* ilmenite NaBiO$_{3}$: r²SCAN enthalpy of formation -1.28 eV per atom
* rutile-type NiF$_{2}$: r²SCAN enthalpy of formation -2.26 eV per atom; vs measured: formation enthalpy = -157.5 kcal/mol (298 K)